Relaxed structures from a DFT study of ZrN (Fm-3m); under a constant hydrostatic tension of 2 GPa, in shear on (110) along [1-10]

They can include metastable forms, forms that only their symmetry keeps from distorting, and reference structures, such as a clean host or a free molecule. Many lattices were held, and may come from another functional.

The crystal (ZrN), relaxed in r2SCAN with the lattice free, under a hydrostatic tension of 2 GPa:
{"group": "Fm-3m", "cell": {"a": 4.598}, "sites": [["N", "4b", 0, 0, 0.5], ["Zr", "4a", 0, 0, 0]]}

The crystal (ZrN), relaxed in r2SCAN with its shear strain held at 1.4% and its other strains free, under a hydrostatic tension of 2 GPa:
{"group": "C2/m", "cell": {"a": 4.567, "b": 4.598, "c": 3.251, "beta": 134.59}, "sites": [["N", "2b", 0, 0.5, 0], ["Zr", "2a", 0, 0, 0]]}

The crystal (ZrN), relaxed in r2SCAN with its shear strain held at 3.5% and its other strains free, under a hydrostatic tension of 2 GPa:
{"group": "C2/m", "cell": {"a": 4.523, "b": 4.598, "c": 3.253, "beta": 133.94}, "sites": [["N", "2b", 0, 0.5, 0], ["Zr", "2a", 0, 0, 0]]}

The crystal (ZrN), relaxed in r2SCAN with its shear strain held at 7% and its other strains free, under a hydrostatic tension of 2 GPa:
{"group": "C2/m", "cell": {"a": 4.461, "b": 4.594, "c": 3.256, "beta": 132.76}, "sites": [["N", "2b", 0, 0.5, 0], ["Zr", "2a", 0, 0, 0]]}

The crystal (ZrN), relaxed in r2SCAN with its shear strain held at 10.5% and its other strains free, under a hydrostatic tension of 2 GPa:
{"group": "C2/m", "cell": {"a": 4.411, "b": 4.587, "c": 3.261, "beta": 131.44}, "sites": [["N", "2b", 0, 0.5, 0], ["Zr", "2a", 0, 0, 0]]}

The crystal (ZrN), relaxed in r2SCAN with its shear strain held at 14% and its other strains free, under a hydrostatic tension of 2 GPa:
{"group": "C2/m", "cell": {"a": 4.374, "b": 4.578, "c": 3.261, "beta": 129.91}, "sites": [["N", "2b", 0, 0.5, 0], ["Zr", "2a", 0, 0, 0]]}

The crystal (ZrN), relaxed in r2SCAN with its shear strain held at 21% and its other strains free, under a hydrostatic tension of 2 GPa:
{"group": "C2/m", "cell": {"a": 4.341, "b": 4.543, "c": 3.276, "beta": 126.69}, "sites": [["N", "2b", 0, 0.5, 0], ["Zr", "2a", 0, 0, 0]]}

The crystal (ZrN), relaxed in r2SCAN with its shear strain held at 24.5% and its other strains free, under a hydrostatic tension of 2 GPa:
{"group": "C2/m", "cell": {"a": 4.335, "b": 4.523, "c": 3.29, "beta": 125.11}, "sites": [["N", "2b", 0, 0.5, 0], ["Zr", "2a", 0, 0, 0]]}

The crystal (ZrN), relaxed in r2SCAN with its shear strain held at 17.5% and its other strains free, under a hydrostatic tension of 2 GPa:
{"group": "C2/m", "cell": {"a": 4.352, "b": 4.562, "c": 3.265, "beta": 128.28}, "sites": [["N", "2b", 0, 0.5, 0], ["Zr", "2a", 0, 0, 0]]}

The crystal (ZrN), relaxed in PBEsol with the lattice free, under a hydrostatic tension of 2 GPa:
{"group": "Fm-3m", "cell": {"a": 4.565}, "sites": [["N", "4b", 0, 0, 0.5], ["Zr", "4a", 0, 0, 0]]}

The crystal (ZrN), relaxed in PBEsol with its shear strain held at 1.4% and its other strains free, under a hydrostatic tension of 2 GPa:
{"group": "C2/m", "cell": {"a": 4.534, "b": 4.565, "c": 3.228, "beta": 134.59}, "sites": [["N", "2b", 0, 0.5, 0], ["Zr", "2a", 0, 0, 0]]}

The crystal (ZrN), relaxed in PBEsol with its shear strain held at 3.5% and its other strains free, under a hydrostatic tension of 2 GPa:
{"group": "C2/m", "cell": {"a": 4.491, "b": 4.564, "c": 3.229, "beta": 133.94}, "sites": [["N", "2b", 0, 0.5, 0], ["Zr", "2a", 0, 0, 0]]}

The crystal (ZrN), relaxed in PBEsol with its shear strain held at 7% and its other strains free, under a hydrostatic tension of 2 GPa:
{"group": "C2/m", "cell": {"a": 4.429, "b": 4.561, "c": 3.231, "beta": 132.73}, "sites": [["N", "2b", 0, 0.5, 0], ["Zr", "2a", 0, 0, 0]]}

The crystal (ZrN), relaxed in PBEsol with its shear strain held at 10.5% and its other strains free, under a hydrostatic tension of 2 GPa:
{"group": "C2/m", "cell": {"a": 4.38, "b": 4.555, "c": 3.234, "beta": 131.37}, "sites": [["N", "2b", 0, 0.5, 0], ["Zr", "2a", 0, 0, 0]]}

The crystal (ZrN), relaxed in PBEsol with its shear strain held at 14% and its other strains free, under a hydrostatic tension of 2 GPa:
{"group": "C2/m", "cell": {"a": 4.344, "b": 4.546, "c": 3.232, "beta": 129.79}, "sites": [["N", "2b", 0, 0.5, 0], ["Zr", "2a", 0, 0, 0]]}

The crystal (ZrN), relaxed in PBEsol with its shear strain held at 21% and its other strains free, under a hydrostatic tension of 2 GPa:
{"group": "C2/m", "cell": {"a": 4.313, "b": 4.512, "c": 3.247, "beta": 126.56}, "sites": [["N", "2b", 0, 0.5, 0], ["Zr", "2a", 0, 0, 0]]}

The crystal (ZrN), relaxed in PBEsol with its shear strain held at 24.5% and its other strains free, under a hydrostatic tension of 2 GPa:
{"group": "C2/m", "cell": {"a": 4.308, "b": 4.494, "c": 3.26, "beta": 124.97}, "sites": [["N", "2b", 0, 0.5, 0], ["Zr", "2a", 0, 0, 0]]}

The crystal (ZrN), relaxed in PBEsol with its shear strain held at 17.5% and its other strains free, under a hydrostatic tension of 2 GPa:
{"group": "C2/m", "cell": {"a": 4.324, "b": 4.53, "c": 3.236, "beta": 128.15}, "sites": [["N", "2b", 0, 0.5, 0], ["Zr", "2a", 0, 0, 0]]}

The crystal (ZrN), relaxed in RPBE with the lattice free, under a hydrostatic tension of 2 GPa:
{"group": "Fm-3m", "cell": {"a": 4.632}, "sites": [["N", "4b", 0, 0, 0.5], ["Zr", "4a", 0, 0, 0]]}

The crystal (ZrN), relaxed in RPBE with its shear strain held at 1.4% and its other strains free, under a hydrostatic tension of 2 GPa:
{"group": "C2/m", "cell": {"a": 4.601, "b": 4.632, "c": 3.276, "beta": 134.59}, "sites": [["N", "2b", 0, 0.5, 0], ["Zr", "2a", 0, 0, 0]]}

The crystal (ZrN), relaxed in RPBE with its shear strain held at 3.5% and its other strains free, under a hydrostatic tension of 2 GPa:
{"group": "C2/m", "cell": {"a": 4.557, "b": 4.632, "c": 3.277, "beta": 133.94}, "sites": [["N", "2b", 0, 0.5, 0], ["Zr", "2a", 0, 0, 0]]}

The crystal (ZrN), relaxed in RPBE with its shear strain held at 7% and its other strains free, under a hydrostatic tension of 2 GPa:
{"group": "C2/m", "cell": {"a": 4.495, "b": 4.628, "c": 3.281, "beta": 132.76}, "sites": [["N", "2b", 0, 0.5, 0], ["Zr", "2a", 0, 0, 0]]}

The crystal (ZrN), relaxed in RPBE with its shear strain held at 10.5% and its other strains free, under a hydrostatic tension of 2 GPa:
{"group": "C2/m", "cell": {"a": 4.445, "b": 4.621, "c": 3.287, "beta": 131.45}, "sites": [["N", "2b", 0, 0.5, 0], ["Zr", "2a", 0, 0, 0]]}

The crystal (ZrN), relaxed in RPBE with its shear strain held at 14% and its other strains free, under a hydrostatic tension of 2 GPa:
{"group": "C2/m", "cell": {"a": 4.41, "b": 4.61, "c": 3.29, "beta": 129.93}, "sites": [["N", "2b", 0, 0.5, 0], ["Zr", "2a", 0, 0, 0]]}

The crystal (ZrN), relaxed in RPBE with its shear strain held at 21% and its other strains free, under a hydrostatic tension of 2 GPa:
{"group": "C2/m", "cell": {"a": 4.38, "b": 4.571, "c": 3.318, "beta": 126.91}, "sites": [["N", "2b", 0, 0.5, 0], ["Zr", "2a", 0, 0, 0]]}

The crystal (ZrN), relaxed in RPBE with its shear strain held at 17.5% and its other strains free, under a hydrostatic tension of 2 GPa:
{"group": "C2/m", "cell": {"a": 4.391, "b": 4.591, "c": 3.3, "beta": 128.39}, "sites": [["N", "2b", 0, 0.5, 0], ["Zr", "2a", 0, 0, 0]]}
